r²SCAN gives VIr3 (space group Pm-3m) a plasma energy of 5.6 eV, a root mean square Fermi speed of 0.63 ×10⁶ m/s, a coupling weighted logarithmic mean phonon energy of 19 meV, a coupling weighted root mean square phonon energy of 20 meV, a lambda times mean square phonon energy of 120 meV² and a phonon energy below which half of lambda lies of 20 meV.